Calculations on an O atom (bonded to 1 In and 2 Ga at 1.81 to 2.23 Å) in InGaZnO4 in a low-density amorphous state at 5.24 g/cm³ (non-defective cell, melt-quench realization 3) with HSE06 on r2SCAN geometries (remark: such values missed their lab check; a learned potential made the glass) yield a ¹⁷O quadrupole coupling C_Q (eQV_zz/h) of 5.45 MHz.